Computed values

At the PBEsol level, V3FeMn2Ge2N2 (Fmm2) (remark: doubtful) shows a net spin moment of 0.25 Bohr magnetons per atom. At the LDA level, FePbO3 (R-3) shows a net spin moment of 0.40 Bohr magnetons per atom. At the HSE06 level, the (100) face of RbMnSe2 (I-4m2) (7.9 Å slab) shows a net spin moment of 1.00 Bohr magnetons per atom. At the HISS level, the (110) face of brannerite UTi2O6 (3.4 Å slab) shows a net spin moment of 0.22 Bohr magnetons per atom. According to BEEF-vdW, Fe3PtAl4 (P4/mmm) has a net spin moment of 0.12 Bohr magnetons per atom. At the PBEsol+SOC level, Ho2SbO2 (I4/mmm) shows a net spin moment of 1.51 Bohr magnetons per atom. According to HLE16, NaLi3Mn2Br4Cl4 (Pm) has a net spin moment of 0.71 Bohr magnetons per atom. According to r2SCAN+rVV10, CoAu2AgIn (P3m1) has a net spin moment of 0.40 Bohr magnetons per atom. At the LDA level, RbUAuTe3 (Cmcm) shows a net spin moment of 0.33 Bohr magnetons per atom. At the PBEsol level, the (110) face of La2CrGa6 (Fm-3m) (9.4 Å slab) (remark: not the ground state) shows a net spin moment of 0.37 Bohr magnetons per atom. According to PBEsol, the (11-20) face of CoAgCu5 (R3m) (6.5 Å slab) has a net spin moment of 0.24 Bohr magnetons per atom. According to TASK, a sheet of FeMoO4Cl (P4/nmm) (1 layer) (remark: not the ground state) has a net spin moment of 0.71 Bohr magnetons per atom.